Simulation summary

r²SCAN run on SrTaSO7 [P1] finished: density = 5.12 g cm⁻³, formation energy with respect to competing phases = 49 meV per atom, cohesive energy = 5.75 eV per atom
HSE run on Ca2B6O11 [#100] finished: computed band-gap energy = 8.51 eV
r²SCAN run on α-Na2PtO3, (001)-oriented surface finished: surface energy = 1.14 J m⁻²
r²SCAN+rVV10 run on AgGaSnO2 [#1] finished: average volume per atom = 14.4 Å3/atom
r²SCAN+rVV10 run on BiIn3Te6 [#11] finished: formation energy with respect to competing phases = 21 meV per atom
GGA-PBEsol run on MnNi4Al6 [#71] finished: magnetization M = 0.00 μ_B/atom
r²SCAN+rVV10 run on GeTa2Te4 [#14], NM calculation finished: density = 8.50 g cm⁻³, cohesive energy = 4.82 eV per atom, DOS at the Fermi level = 0.029 per eV per atom
r²SCAN run on Ga2V5S8 [#1] finished: average volume per atom = 17.9 Å3/atom
r²SCAN run on TcMn2Fe [#47] finished: density = 8.10 g cm⁻³, formation energy with respect to competing phases = 83 meV per atom, cohesive energy = 4.28 eV per atom, DOS at the Fermi level = 0.80 per eV per atom
HSE run on Mo3O5 [#2] finished: largest atomic magnetic moment = 0.78 Bohr magnetons, magnetization = 0.00 T
r²SCAN+U+rVV10 run on CuFeGaRhO5 [#36] finished: density = 6.85 g cm⁻³, formation energy with respect to competing phases = 146 meV per atom
r²SCAN+rVV10 run on AuNbSbTe4 [#38] finished: density = 7.59 g cm⁻³, formation energy with respect to competing phases = 55 meV per atom, cohesive energy = 3.59 eV per atom, DOS at the Fermi level = 0.32 per eV per atom
r²SCAN+rVV10 run on In2GeS5 [#44] finished: density = 4.27 g cm⁻³, formation energy with respect to competing phases = 16 meV per atom, cohesive energy = 3.71 eV per atom
r²SCAN+rVV10 run on InVTe3 [P21/m] finished: density = 6.07 g cm⁻³, formation energy with respect to competing phases = 24 meV per atom, cohesive energy = 3.50 eV per atom
r²SCAN run on Mo5B3 [#140], (112)-oriented surface finished: surface energy = 3.04 J m⁻²
HSE run on beta-SrBr2 [#225] finished: computed minimum direct band gap = 5.64 eV
r²SCAN+U run on Ti2Si2O7 [#43] finished: magnetization M = 0.00 μ_B/atom
r²SCAN run on CsCuFe2Se4 [#28] finished: average volume per atom = 30.1 Å3/atom
r²SCAN run on Cs2AgAu [#141] finished: computed minimum direct band gap = 1.29 eV
r²SCAN run on VPdSi [Pnma], (112) surface finished: surface energy = 1.87 J m⁻²
r²SCAN run on TiTaMn4 [#216] finished: magnetization M = 0.00 μ_B/atom
r²SCAN run on ordered BaGe0.5Si0.5P2 [#13] finished: formation enthalpy = -0.81 eV per atom
r²SCAN+rVV10 run on Bi2SnTe4 [R-3m] finished: magnetization M = 0.00 μ_B/atom
r²SCAN run on Li3Fe4As4 [#99] finished: formation enthalpy = -0.40 eV per atom